First-principles data

clean W(110) surface after addition of 10.6 Cl/nm², recoil ejection of WCl from the surface, 0.85 nm² cell, 0 K, one simulation of a 10.86 eV kick along the outward normal to the whole WCl unit, which is anchored by 10 W-W bonds and whose W sits 2.38 Å below the top atom | r2SCAN molecular dynamics | net potential-energy increase ΔE_p after 181.91 fs: 8.15 eV | net potential-energy increase ΔE_p after 217.63 fs: 8.12 eV | net potential-energy increase ΔE_p after 257.82 fs: 8.28 eV | net potential-energy increase ΔE_p after 311.41 fs: 9.37 eV
initially bare monoclinic HfO2(-111), then modified (O replaced by 2 F: 0.8 per nm²), recoil ejection of F from the surface, kick along the outward normal to the F atom, which has 3 F-Hf bonds to the surface and is outermost, 1.31 nm² cell at 0 K, one trajectory after a recoil of 7.889 eV | r2SCAN molecular dynamics | net potential-energy increase ΔE_p after 6.15 fs: 1.02 eV | net potential-energy increase ΔE_p after 12.93 fs: 2.44 eV | net potential-energy increase ΔE_p after 19.24 fs: 3.38 eV | net potential-energy increase ΔE_p after 27.68 fs: 4.22 eV | net potential-energy increase ΔE_p after 37.01 fs: 4.78 eV | net potential-energy increase ΔE_p after 45.41 fs: 5.04 eV
β-phase Ga2O3(010), clean and reconstructed, recoil ejection of Ga from the surface, single trajectory, 20.55 eV given to the Ga 0.29 Å lower than the top atom of the slab (4 Ga-O bonds to the surface), directed 50° off the outward normal along a random unobstructed azimuth, 1.37 nm² lateral cell, 0 K | r2SCAN molecular dynamics | net potential-energy increase ΔE_p after 11.1 fs: 3.10 eV | net potential-energy increase ΔE_p after 23.45 fs: 5.40 eV | net potential-energy increase ΔE_p after 35.25 fs: 6.92 eV | net potential-energy increase ΔE_p after 49.18 fs: 7.84 eV | net potential-energy increase ΔE_p after 65.44 fs: 8.44 eV | net potential-energy increase ΔE_p after 80.62 fs: 9.22 eV
two-dimensional WS2 monolayer, one impact of a neutral 15 eV Ar atom, θ = 0°, impact point 0.1 Å from the topmost W, trajectory 1.77 Å and 1.80 Å from two uppermost S atoms, T = 0 K, depth measured downward from the host's top atom, negative above it | r2SCAN molecular dynamics (remark: one trajectory, not a mean) | net potential-energy increase ΔE_p after 1.3 fs: -0.02 eV | net potential-energy increase ΔE_p after 8.9 fs: 0.15 eV | net potential-energy increase ΔE_p after 16.7 fs: 1.28 eV | net potential-energy increase ΔE_p after 25.2 fs: 5.45 eV | net potential-energy increase ΔE_p after 31.6 fs: 9.35 eV | net potential-energy increase ΔE_p after 50.4 fs: 11.80 eV
H-terminated Si(111) (one H per surface Si) after addition of 1.7 HF per nm², recoil ejection of Si(SiH)F2 from the surface, 1.15 nm² cell, 0 K, one simulation of a 24.88 eV kick along the outward normal to the whole Si(SiH)F2 unit, which is anchored by 3 Si-Si bonds and whose Si sits 2.98 Å below the top atom | r2SCAN molecular dynamics | net potential-energy increase ΔE_p after 63.56 fs: 9.33 eV | net potential-energy increase ΔE_p after 74.91 fs: 9.94 eV
AlN(0001), with three F for every four top Al atoms, recoil ejection of F from the surface, kick along the outward normal to the F atom, which has 2 F-Al bonds to the surface and lies 0.49 Å below the highest atom, 1.00 nm² cell at 0 K, one trajectory after a recoil of 8.005 eV | r2SCAN molecular dynamics (remark: the fragment may still share charge with the slab where its flight was stopped) | net potential-energy increase ΔE_p after 6.11 fs: 1.08 eV | net potential-energy increase ΔE_p after 12.93 fs: 2.74 eV | net potential-energy increase ΔE_p after 19.49 fs: 3.90 eV | net potential-energy increase ΔE_p after 28.68 fs: 4.96 eV | net potential-energy increase ΔE_p after 39.5 fs: 5.65 eV | net potential-energy increase ΔE_p after 49.66 fs: 5.98 eV
bare wurtzite ZnO(10-10), recoil ejection of Zn from the surface, single trajectory, Zn bonded to 4 O atoms of the slab and 0.84 Å lower than the highest atom, given 14.72 eV of kinetic energy along the outward normal, 1.34 nm² supercell, T = 0 K | r2SCAN molecular dynamics | net potential-energy increase ΔE_p after 8.18 fs: 0.59 eV | net potential-energy increase ΔE_p after 16.66 fs: 1.21 eV | net potential-energy increase ΔE_p after 23.97 fs: 2.15 eV | net potential-energy increase ΔE_p after 33.31 fs: 3.60 eV | net potential-energy increase ΔE_p after 41.88 fs: 5.14 eV | net potential-energy increase ΔE_p after 53.62 fs: 7.15 eV
initially bare Cu(111), after adding 9.1 Cl per nm², one impact of a neutral 15 eV Ar atom, incident along the normal, on a line that passes 0.84 Å from Cl 1.6 Å above the top and 0.17 Å from Cu 0.4 Å below the top, slab at 0 K, depths below the host's highest atom, negative above it | r2SCAN molecular dynamics (remark: the total energy wasn't well conserved; one trajectory, not a mean) | net potential-energy increase ΔE_p after 53.9 fs: 5.66 eV | net potential-energy increase ΔE_p after 70.5 fs: 5.06 eV | net potential-energy increase ΔE_p after 102.9 fs: 6.45 eV | net potential-energy increase ΔE_p after 145.6 fs: 8.75 eV | net potential-energy increase ΔE_p after 203.7 fs: 5.76 eV | net potential-energy increase ΔE_p after 257.3 fs: 5.60 eV
adsorbate-free Mo(110), one impact of a neutral 25 eV Ne atom, θ = 0° from the surface normal, impact parameter b = 0.87 Å (Mo, top layer) and 0.84 Å (Mo, depth 2.1 Å), T_slab = 0 K, depth = 0 at the topmost host atom, negative above | r2SCAN molecular dynamics (remark: one trajectory, not a mean) | net potential-energy increase ΔE_p after 33.5 fs: 7.61 eV | net potential-energy increase ΔE_p after 45.8 fs: 5.74 eV | net potential-energy increase ΔE_p after 51.4 fs: 5.80 eV | net potential-energy increase ΔE_p after 57 fs: 5.48 eV | net potential-energy increase ΔE_p after 68.1 fs: 5.80 eV | net potential-energy increase ΔE_p after 112.5 fs: 7.71 eV
clean amorphous InGaZnO4 surface, one impact of a neutral 15 eV Ar atom, normal incidence, impact parameters 0.86 Å to O (2.0 Å deep) and 1.02 Å to Zn (2.0 Å deep), slab at 0 K, depth measured from the topmost host atom, positive inward | r2SCAN molecular dynamics (remark: the total energy wasn't well conserved; one trajectory, not a mean; a learned potential made the glass) | net potential-energy increase ΔE_p after 1.3 fs: -0.04 eV | net potential-energy increase ΔE_p after 8.9 fs: -0.06 eV | net potential-energy increase ΔE_p after 16.6 fs: 0.18 eV | net potential-energy increase ΔE_p after 24.4 fs: 2.40 eV | net potential-energy increase ΔE_p after 34.2 fs: 9.22 eV | net potential-energy increase ΔE_p after 38.6 fs: 9.22 eV
rearranged form of amorphous SiO2 with F, one impact of a neutral 5 eV F atom, incident along the normal, on a line that passes 0.56 Å from F 1.4 Å below the top and 0.92 Å from Si 2.3 Å below the top, slab at 0 K, depths below the host's highest atom, negative above it | r2SCAN molecular dynamics (remark: one trajectory, not a mean; a learned potential made the glass) | net potential-energy increase ΔE_p after 1.3 fs: -0.03 eV | net potential-energy increase ΔE_p after 10.1 fs: -0.07 eV | net potential-energy increase ΔE_p after 19 fs: 0.91 eV | net potential-energy increase ΔE_p after 23.7 fs: 2.27 eV | net potential-energy increase ΔE_p after 37.5 fs: 0.82 eV | net potential-energy increase ΔE_p after 58.8 fs: 1.86 eV
clean MgO(100) after replacing O with 2 F at 0.7 nm⁻², recoil ejection of F from the surface, single trajectory, F bonded to 5 Mg atoms of the slab and 1.86 Å lower than the highest atom, given 15.3 eV of kinetic energy along the outward normal, 1.41 nm² supercell, T = 0 K | r2SCAN molecular dynamics | net potential-energy increase ΔE_p after 4.37 fs: 1.11 eV | net potential-energy increase ΔE_p after 9.06 fs: 3.50 eV | net potential-energy increase ΔE_p after 13.37 fs: 4.03 eV | net potential-energy increase ΔE_p after 19.73 fs: 3.81 eV | net potential-energy increase ΔE_p after 25.43 fs: 4.71 eV | net potential-energy increase ΔE_p after 32.48 fs: 6.12 eV
Ir(111), with a quarter layer of O in fcc hollows (2×2), recoil ejection of IrO from the surface, recoil of 9.908 eV along the outward normal given to the entire IrO group with the ligands it shares with neighbours, 9 Ir–Ir and 2 O–Ir surface bonds, Ir 1.22 Å beneath the top atom, cell area 1.02 nm², 0 K, one trajectory | r2SCAN molecular dynamics | net potential-energy increase ΔE_p after 17.04 fs: 1.11 eV | net potential-energy increase ΔE_p after 38.04 fs: 2.57 eV | net potential-energy increase ΔE_p after 59.04 fs: 3.94 eV | net potential-energy increase ΔE_p after 83.04 fs: 5.73 eV | net potential-energy increase ΔE_p after 115.93 fs: 7.32 eV | net potential-energy increase ΔE_p after 154.93 fs: 8.36 eV
monolayer of MoS2, then modified (S replaced by 2 O: 2.9 per nm²), recoil ejection of O from the surface, outward normal impulse on an outermost oxygen atom bound to 1 surface molybdenum atom, recoil energy 7.327 eV, one trajectory in a 1.40 nm² simulation cell at 0 K | r2SCAN molecular dynamics | net potential-energy increase ΔE_p after 6.16 fs: 2.63 eV | net potential-energy increase ΔE_p after 14.32 fs: 4.58 eV | net potential-energy increase ΔE_p after 25.3 fs: 5.63 eV | net potential-energy increase ΔE_p after 39.79 fs: 6.25 eV | net potential-energy increase ΔE_p after 60.45 fs: 6.66 eV
a-Si2N2O with surface densities of 1.7 NH2, 3.4 OH and 3.4 NH per nm², recoil ejection of NH from the surface, 10.66 eV center-of-mass recoil of NH along the outward normal, with its N atom 1.94 Å below the highest atom and 2 N-Si bonds to the substrate, cell area 1.18 nm², T = 0 K, one trajectory | r2SCAN molecular dynamics (remark: a learned potential made the glass) | net potential-energy increase ΔE_p after 73.3 fs: 7.50 eV | net potential-energy increase ΔE_p after 87.17 fs: 6.94 eV
rearranged a-Si3N4 slab with NH2 and NH species, one impact of a neutral 50 eV Ar atom, normal incidence, impact parameter 1.32 Å to N (3.1 Å below the top) and 1.86 Å to another N (2.8 Å below the top), slab at 0 K, depths below the host's highest atom, negative above it | r2SCAN molecular dynamics (remark: one trajectory, not a mean; a learned potential made the glass) | net potential-energy increase ΔE_p after 260 fs: 20.69 eV
GaN(0001) with 0.75 ML Cl (three per four top-layer Ga atoms), one impact of a neutral 25 eV Ar atom, incident normally, aim point 0.1 Å from the uppermost atom, Cl, path passing Cl 2.1 Å above the top at 0.13 Å and Ga at the top at 0.40 Å, slab at 0 K, depth is distance below the host's highest atom, negative above it | r2SCAN molecular dynamics (remark: the total energy wasn't well conserved; one trajectory, not a mean) | net potential-energy increase ΔE_p after 60.6 fs: 10.48 eV | net potential-energy increase ΔE_p after 79.4 fs: 12.21 eV | net potential-energy increase ΔE_p after 98.4 fs: 12.72 eV | net potential-energy increase ΔE_p after 118 fs: 16.18 eV | net potential-energy increase ΔE_p after 160.1 fs: 12.72 eV | net potential-energy increase ΔE_p after 494.4 fs: 8.19 eV
fully H-passivated, Si-terminated 4H-SiC(0001), one H per top Si, recoil ejection of SiH from the surface, 13.21 eV center-of-mass recoil of SiH along the outward normal, with its Si atom 1.49 Å below the highest atom and 3 Si-C bonds to the substrate, cell area 0.98 nm², T = 0 K, one trajectory | r2SCAN molecular dynamics | net potential-energy increase ΔE_p after 100.53 fs: 10.92 eV | net potential-energy increase ΔE_p after 124.87 fs: 11.38 eV | net potential-energy increase ΔE_p after 150.03 fs: 11.16 eV
adsorbate-free InP(110), recoil ejection of In from the surface, single trajectory, In bonded to 3 P atoms of the slab and 0.64 Å lower than the highest atom, given 6.812 eV of kinetic energy along the outward normal, 1.47 nm² supercell, T = 0 K | r2SCAN molecular dynamics | net potential-energy increase ΔE_p after 16.02 fs: 0.56 eV | net potential-energy increase ΔE_p after 33.39 fs: 1.51 eV | net potential-energy increase ΔE_p after 49.52 fs: 2.41 eV | net potential-energy increase ΔE_p after 71 fs: 3.01 eV | net potential-energy increase ΔE_p after 93.94 fs: 3.35 eV | net potential-energy increase ΔE_p after 114.25 fs: 3.64 eV
bare cubic TaN(100), recoil ejection of Ta from the surface, kick along the outward normal to the Ta atom, which has 5 Ta-N bonds to the surface and lies 0.35 Å below the highest atom, 0.77 nm² cell at 0 K, one trajectory after a recoil of 9.477 eV | r2SCAN molecular dynamics | net potential-energy increase ΔE_p after 16.41 fs: 1.07 eV | net potential-energy increase ΔE_p after 36.06 fs: 2.56 eV | net potential-energy increase ΔE_p after 55.71 fs: 4.18 eV | net potential-energy increase ΔE_p after 78.17 fs: 5.94 eV | net potential-energy increase ΔE_p after 109.04 fs: 7.08 eV | net potential-energy increase ΔE_p after 151.15 fs: 7.47 eV
two-dimensional WSe2 monolayer, one impact of a neutral 5 eV H atom, θ = 0°, impact point 0.1 Å from the topmost W, trajectory 1.84 Å and 1.87 Å from two uppermost Se atoms, T = 0 K, depth measured downward from the host's top atom, negative above it | r2SCAN molecular dynamics (remark: one trajectory, not a mean) | net potential-energy increase ΔE_p after 0.3 fs: -0.07 eV | net potential-energy increase ΔE_p after 2.3 fs: -0.08 eV | net potential-energy increase ΔE_p after 4.3 fs: 0.07 eV | net potential-energy increase ΔE_p after 6.4 fs: 0.53 eV | net potential-energy increase ΔE_p after 8.6 fs: 0.51 eV | net potential-energy increase ΔE_p after 11.4 fs: 4.94 eV
clean TiN(100) surface after addition of 2.8 F/nm², recoil ejection of TiF from the surface, 8.526 eV center-of-mass recoil of TiF along the outward normal, with its Ti atom 1.82 Å below the highest atom and 5 Ti-N bonds to the substrate, cell area 0.71 nm², T = 0 K, one trajectory | r2SCAN molecular dynamics | net potential-energy increase ΔE_p after 10.35 fs: 0.71 eV | net potential-energy increase ΔE_p after 22.29 fs: 2.44 eV | net potential-energy increase ΔE_p after 35.94 fs: 4.58 eV | net potential-energy increase ΔE_p after 55.16 fs: 5.71 eV | net potential-energy increase ΔE_p after 77.61 fs: 6.97 eV | net potential-energy increase ΔE_p after 111.3 fs: 7.36 eV